* amorphous In-Ga-Zn-O (In:Ga:Zn = 1:2:1), O atom (bonded to 1 Ga and 2 Zn; 2.57 Å from the defect) at interstitial H (charge +1; as a hydroxyl; nearest metals Ga at 2.4 Å, Ga at 2.4 Å, Zn at 2.4 Å, Ga at 2.7 Å and Zn at 2.8 Å): DFT (r2SCAN) (remark: not checked against measurements; a learned potential made the glass; without the cell's charged background, about 0.2 eV higher per unit of positive charge; with the core hole its sign may differ) initial-state O 1s binding-energy shift (relative to its element's mean in the defect-free film) 0.04 eV, initial-state O 1s binding-energy shift (relative to the same atom without the defect) 0.17 eV
* non-crystalline In-Zn oxide of metal composition In:Zn = 1:1, O atom (bonded to 3 In and 1 Zn; 3.41 Å from the defect) at an O vacancy (charge 0; the missing O was bonded to 4 In; nearest metals In at 1.7 Å, In at 2.2 Å, In at 2.3 Å, In at 2.6 Å and Zn at 3.1 Å): DFT (r2SCAN) (remark: such values missed their lab check; a learned potential made the glass; includes a lasting rearrangement of the glass) quadrupole coupling C_Q of ¹⁷O 2.88 MHz, field-gradient asymmetry η 0.26
* wurtzite-type CoO(0001) surface with a bridging OH coverage of 5.7 nm⁻² (model of the native oxide of Co), reaction Ru(tmm)(CO)3 → C7H5O3Ru* + H* (by C-H scission, and then H2O leaves to the gas; Ru(tmm)(CO)3 = tricarbonyl(trimethylenemethane)ruthenium) at a full inhibitor layer of acetylacetone (enol) (bound by Hacac + OH* → C5H7O2* + H2O; 2.8 per nm²), less one molecule per cell,, 1.40 nm² supercell: HSE06-D3(BJ)//r2SCAN+rVV10 (remark: not checked against measurements; other bonds change too) reaction energy (from the separated reactants to the adsorbed products) -0.02 eV, reaction energy (from the separated reactants to the separated products) 0.81 eV
* cleavage of bromine from surface-bound TiBr3, with TiBr2 and Br both staying adsorbed, on C54-TiSi2(111) terminated by silicon: RPBE//rev-vdW-DF2 (remark: this method puts whole depositions too far uphill) reaction energy (each species adsorbed separately) -0.25 eV
* reaction intermediate on the gas-phase addition pathway from MoO2Cl2 and BH3 to MoH(O)(BH2O)Cl2, on the singlet surface, new bonds made with the old ones still present: ωB97X-D3(BJ) B-H distance (bond that the reaction breaks) 1.39 Å, B-H Mayer bond order (bond that the reaction breaks) 0.42, Mo-H distance (bond that the reaction forms) 1.82 Å, Mo-H Mayer bond order (bond that the reaction forms) 0.52, B-O distance (bond that the reaction forms) 1.47 Å, B-O Mayer bond order (bond that the reaction forms) 0.83
* O_ad on free-standing monolayer PdS2 (pentagonal): hybrid DFT (HSE06) most stable charge with Fermi level in mid gap 0.00 e, only stable charge 0.00 e
* zincblende zinc(II) sulfide (space group F-43m), P-on-S substitution (PS), most stable geometry for each charge state: DFT (r2SCAN) (remark: not checked against measurements) lowest principal value of the elastic dipole (positive if it expands the crystal) (charge +1, Fermi level at the valence band top) 2.6 eV, middle principal value of the elastic dipole (positive if it expands the crystal) (charge +1, Fermi level at the valence band top) 10.2 eV, highest principal value of the elastic dipole (positive if it expands the crystal) (charge +1, Fermi level at the valence band top) 12.3 eV
* isolated neutral Ti–Mn atom pair, lowest-lying state found, central collision (b = 0), energy in the centre-of-mass frame: scalar-relativistic ωB97M-V (remark: not checked against measurements) distance of closest approach (at 1 eV) 1.717 Å, distance of closest approach (at 3 eV) 1.468 Å, distance of closest approach (at 10 eV) 1.266 Å, distance of closest approach (at 30 eV) 1.092 Å, distance of closest approach (at 100 eV) 0.877 Å, distance of closest approach (at 300 eV) 0.689 Å
* Ru(0001)-p(2×2)-O (θ = 1/4, hcp sites), surface Ru atom (bonded to H, O and 9 Ru, and to C of the adsorbate; 1.0 Å below the adsorbate-free surface's top heavy atom) beside the adsorbed product of the step Pt(MeCp)Me3 → C9H15Pt* + H* (Pt(MeCp)Me3 dissociates at a C-H bond of the ring's methyl), adsorbate coverage of 0.99 per nm²: RPBE ΔSCF on r2SCAN+rVV10 geometries (remark: its lab check passed, but had no case like this; the product may have lower forms) core-level Ru 3d5/2 binding energy (from the Fermi level, calibrated to one measured line) 280.10 eV, core-level Ru 3d5/2 binding-energy shift (relative to the substrate's own line) 0.11 eV
* Al3Sc (space group Pm-3m), free-standing 0.8 nm diameter [100] nanowire, 12 atoms per repeat, as Al9Sc3, 300 K, current along the wire: PBEsol on rescaled r2SCAN geometries (remark: not checked against measurements) ballistic conductance (Fermi level shifted by -0.2 eV) 2.33 G₀, ballistic conductance (Fermi level shifted by -0.1 eV) 3.09 G₀, ballistic conductance (Fermi level shifted by +0.1 eV) 4.12 G₀, ballistic conductance (Fermi level shifted by +0.2 eV) 3.62 G₀
* wet chemical oxidation of the Si-Si bond of SiH(SiH3)2-SiH3 (Si cluster model) with aqueous HOCl, concerted oxidation with 3 additional explicit waters, etchant concentration 1 mol L⁻¹: LC-ωPBE-D3(BJ)/SMD//B3LYP-D4 (remark: this method missed its lab check; the change with temperature is unreliable) log10 of the Eyring rate per bond in s⁻¹ (80 °C, 1 mol/L of etchant) -7.0
* MoO(NH3)Cl4* → MoO(NH2)Cl4* + H* on the Mo/N-terminated β-Mo2N(001) surface: rev-vdW-DF2 (remark: this method missed its lab check; a much lower path may exist) activation barrier from the adsorbed reactant 2.08 eV